First-principles data

When substitutional zinc on the aluminum site (Zn_{Al}) in B2 AlNi [Pm-3m] (1 in 16) is calculated with PET-OMat-S (machine-learned potential), the ΔE_sub is 0.79 eV.
We ran AM05 on P substituting for B in CrB [Cmcm] (1 in 12) (remark: doubtful: it includes the strain energy of another functional's geometry) and found that its ΔE_sub is 1.39 eV.
We ran WC on substitutional silicon on the phosphorus site (Si_{P}) in InAlPSb [R3m] (1 in 7) (remark: doubtful: it includes the strain energy of another functional's geometry) and found that its ΔE_sub is 1.48 eV.
We ran rev-vdW-DF2 on B substituting for C (site 4 of 5) in Al4HfZrC5 [R3m] (1 in 15) (remark: doubtful: it includes the strain energy of another functional's geometry) and found that its ΔE_sub is 2.12 eV.
When substitutional tungsten on the niobium site (W_{Nb}) in NbMoB4 [P6/mmm] (1 in 4) is calculated with DFT-PBEsol, the ΔE_sub is 1.89 eV.
We ran DFT-PBEsol on substitutional tin on the iron site (Sn_{Fe}) in ScBi2FeO6 [R3] (1 in 4) (remark: not the ground state; doubtful) and found that its ΔE_sub is -0.99 eV.
When Sn substituting for In in InP [I-4m2] (under -0.5% of biaxial strain in the (001) plane, 1 in 16) is calculated with DFT-PBE (remark: doubtful), the ΔE_sub is 0.82 eV.
We ran PET-MAD-S 1.6 (machine-learned potential) on substitutional zinc on the gallium site (Zn_{Ga}) in ordered Ga0.4Al0.6 [C2/m] (1 in 16) and found that its ΔE_sub is -0.11 eV.